Calculated properties

Compound & Space group & Case & Method & Surface energy γ [J/m^2] \\
\hline
Pt3La(1 1 1) surface & Pm-3m & - & DFT (r2SCAN) & 1.30 \\
Ca8Ta11SbO38 & P2 & (110) surface & DFT (r2SCAN) & 1.06 \\
Al3Sc2(1 5 1) surface & Fdd2 & - & r2SCAN+rVV10 & 1.52 \\
Ti2ZnN & P63/mmc & (0001) surface & DFT (r2SCAN) & 1.97 \\
gamma-AlTi(0 0 1) surface & P4/mmm & - & r2SCAN+rVV10 & 2.49 \\
Ir4Ni3Ta(1 1 2) surface & I4/mmm & - & DFT (r2SCAN) & 2.63 \\
Rh2Y(20-21) surface & P63/mmc & - & r2SCAN+rVV10 & 2.19 \\
AlZr2(1 1 0) surface & I4/mcm & - & DFT (r2SCAN) & 1.90 \\
Sb2F7 & P21/m & (101) surface & r2SCAN+rVV10 & 0.22 \\
Os2Zr4N(1 0 0) surface & Fd-3m & - & DFT (r2SCAN) & 2.33 \\
SnGaNb6(1 0 0) surface & Pm-3 & - & DFT (r2SCAN) & 2.06 \\
Mg2NbN3 & C2/c & (131) surface & DFT (r2SCAN) & 1.09 \\